Task: estimate the MS0 result for ScHfP2 (scandium hafnium phosphide) in R-3m (remark: doubtful: it includes the strain energy of another functional's geometry).
Answer: ΔEf -1.44 eV/atom

Task: estimate the GGA-PBEsol result for the Gd-Pd-Cd compound GdPdCd in P-62m.
Answer: D(E) averaged from about 0.4 eV below to about 0.4 eV above EF 1.017 states/eV per atom, spin polarization ratio near the Fermi energy -32.04 % and largest local magnetic moment (spin contribution) 7.031 μB

Task: estimate the GGA-PBEsol result for the Mg-Pd-Au compound Mg2PdAu8 in C2/m.
Answer: atomic volume 16.7 Å3/atom

Task: estimate the r²SCAN result for a neutral Se vacancy defect (site 5 of 5) in Cd8S2Se5Te in Cm (32 atoms per supercell, pure elements as reference).
Answer: energy of formation 2.89 eV

Task: estimate the HSE06 result for the neutral Li self-interstitial in Li2VF6 (lithium vanadium fluoride) in P42/mnm (36 atoms per supercell, pure elements as reference) (remark: doubtful: it includes the strain energy of another functional's geometry).
Answer: energy of formation -2.63 eV

Task: estimate the r²SCAN result for an Au substitutional on Bi in alpha-BFO (1 of 8 replaced).
Answer: cell length c 14.02 angstrom and atomic volume change ΔΩ/Ω0 0.442 %

Q: What does r²SCAN give for Bi substituting for Si (site 3 of 6) in Sn3GeSi6 in Cm (1 in 18)?
A: The substitution energy is 0.55 eV.

Q: What does HSE06 give for a vanadium digermanide(1 0 0) slab in I4/mmm (9.7 Å thick film)?
A: The D(E) averaged from about 0.2 eV below to about 0.2 eV above EF is 0.459 states/eV per atom.